First-principles data

DFT-r2SCAN run on TiIrSi2 (P21/m), neutral antisite Ir on the Si sublattice (IrSi) (6-fold site), 32-atom cell, from the pure elements finished: defect formation energy = 0.1 eV
DFT-r2SCAN run on ordered Mg0.5Cd0.5ZnSiO4 (C2) (remark: doubtful: it includes the strain energy of another functional's geometry) finished: energy of formation = -2.4 eV per atom
DFT-PBE run on ordered CoGe0.5Si0.5 (001) (P21), 9.1 Å film finished: surface energy = 1.8 J/m²
vdW-DF2 run on MoO2Br2 (Cc), sheet, 1 layer finished: electron affinity = 6.0 eV
DFT-r2SCAN run on anticotunnite caesium selenide (001), 5.3 Å film finished: electron affinity = 0.6 eV
DFT-PBEsol run on Cr (Im-3m), (001) surface, 7.0 Å film (remark: doubtful) finished: work function = 4.2 eV [experimental value: Cr (Im-3m): work function 4.5 eV (in vacuum)]
DFT-PBEsol run on CoPt (Pmma), (001) surface, 4.6 Å film finished: work function = 5.4 eV
optB88-vdW run on rutile MoO2 (P42/mnm) finished: net moment = 0.6 μB per atom
DFT-r2SCAN run on Si8C5Ge3 (P-4), As replacing Ge (AsGe) (site 1 of 2), 1 in 6 (remark: doubtful: it includes the strain energy of another functional's geometry) finished: substitution energy = -0.1 eV
rev-vdW-DF2 run on Nb4As3P (Cm), Se substituting for P, 1 in 6 finished: density of states within about 0.4 eV of the Fermi level = 0.296 states/eV per atom
DFT-PBEsol run on RhNiAl2 (110) (P4/mmm), 6.3 Å film (remark: doubtful: it includes the strain energy of another functional's geometry) finished: surface energy = 1.9 J/m²
RPBE run on Ta2WSi6, (001)-oriented film, about 13 Å thick ({0001} on the underlying hexagonal axes) finished: work function = 4.0 eV
HSE06@PBE run on muriate of potash (Immm), under -1% of biaxial strain in the (110) plane finished: computed widest gap near the Fermi level = 6.596 eV, computed gap between filled and empty levels = 6.596 eV [experimental value: unstrained KCl (phase not stated): band gap 8.7 eV (crystal band edge)]
rev-vdW-DF2 run on niobium diphosphide (100) (C2/m), 15.4 Å film finished: work function = 4.0 eV
DFT-PBEsol run on Sc2ZnSnO6 (R3) finished: bulk modulus = 169 GPa
PET-MAD-S 1.6 (machine-learned potential) run on RbKZn2F6 (Fm-3m) finished: bulk modulus = 83 GPa